Calculated properties

At the HSE06 level, Cd2SnSe3S (Cm) (+1.2% uniaxial strain along [001]) shows a maximum distance from Cd to its first-shell neighbors of 2.674 Å and a mean strain normal to the load axis of -0.321 %.
According to r2SCAN, monoclinic Ca2Cd3Cu2 (C2/m) (ε_biax = -0.8% in the (001) plane) has a maximum distance from Cd to its first-shell neighbors of 3.395 Å and an out-of-plane strain normal to (001) of 0.776 %.
According to r2SCAN, monoclinic Cs2RbKCd4P4 (C2/m) (ε_biax = -1% in the (010) plane) has a maximum distance from Cd to its first-shell neighbors of 2.552 Å and an out-of-plane strain normal to (010) of 0.481 %.
According to r2SCAN, monoclinic CdHgZn2Te4 (Cm) (ε_biax = +1% in the (001) plane) has a maximum distance from Cd to its first-shell neighbors of 2.839 Å and an out-of-plane strain normal to (001) of -1.047 %.
According to r2SCAN, Pd10CdGaAs2 (Pmmm) (-1% biaxial strain in the (100) plane) has a maximum distance from Cd to its first-shell neighbors of 2.884 Å and an out-of-plane strain normal to (100) of 1.250 %.
At the r2SCAN level, monoclinic cadmium metaniobate (CdNb2O6) (C2/m) (ε_biax = -3.6% in the (001) plane) shows a maximum distance from Cd to its first-shell neighbors of 2.339 Å and an out-of-plane strain normal to (001) of 4.094 %.
At the r2SCAN level, Cd2LaNi (Cmcm) (+1.5% uniaxial strain along [010]) shows a maximum distance from Cd to its first-shell neighbors of 3.397 Å and a mean strain normal to the load axis of -0.432 %.
At the r2SCAN level, monoclinic Cd5HgO6 (C2/m) (ε_biax = -0.8% in the (001) plane) shows a maximum distance from Cd to its first-shell neighbors of 2.384 Å and an out-of-plane strain normal to (001) of 0.878 %.
At the HSE06 level, Cd5S3Te2 (Imm2) (+1.5% biaxial strain in the (010) plane) shows a maximum distance from Cd to its first-shell neighbors of 2.832 Å and an out-of-plane strain normal to (010) of -1.299 %.
According to rVV10, monoclinic CdAsI (P21/m) (ε_biax = +3% in the (001) plane) has a maximum distance from Cd to its first-shell neighbors of 2.857 Å and an out-of-plane strain normal to (001) of -3.728 %.
According to r2SCAN, Cd2As3I (C2/c) (+2% biaxial strain in the (010) plane) has a maximum distance from Cd to its first-shell neighbors of 3.021 Å and an out-of-plane strain normal to (010) of -1.602 %.